{"compound": "SiC (polytype 4H, dopant Al, dopant concentration 10^19.1/cm³, growth temp. 1900 °C, anion share 0.8)", "method": "VASP (PBEsol with hybrid band edges)", "log10 of the holes per cm³": 16.72, "acceptor level [eV]": 0.354, "log10 of the compensating charge per cm³": 15.74, "log10 of the solubility per cm³": 19.93, "supersaturation [eV]": -0.615}
{"compound": "10^20.7 cm⁻³ Ta-doped WS2 from growth at 900 °C and anion share 0.6", "method": "VASP (PBEsol with hybrid band edges)", "log10 of the holes per cm³": 20.70, "supersaturation [eV]": 0.197}
{"compound": "ZnTe, doped with 10^16 cm⁻³ Ag, grown at 850 °C with anion share 1 and 10^−1 bar of hydrogen, annealed at 500 °C", "method": "VASP (PBEsol)", "log10 of the holes per cm³": 19.19, "acceptor level [eV]": 0.0579, "log10 of the compensating charge per cm³": 13.92, "supersaturation [eV]": -1.27}
{"compound": "crystal of WSe2 with niobium doping of 10^20.5 per cm³, thermally annealed at 800 °C following 1100 °C growth at anion share 0.75 under hydrogen at 10^0 bar", "method": "VASP (PBEsol with hybrid band edges)", "log10 of the holes per cm³": 20.50, "acceptor level [eV]": 0.139, "log10 of the solubility per cm³": 20.91, "supersaturation [eV]": -0.235}
{"compound": "SnSe, doped with 10^20.2 cm⁻³ Na, grown at 700 °C with anion share 0.8", "method": "VASP (PBEsol)", "log10 of the holes per cm³": 20.41, "log10 of the compensating charge per cm³": 15.48, "supersaturation [eV]": -0.289}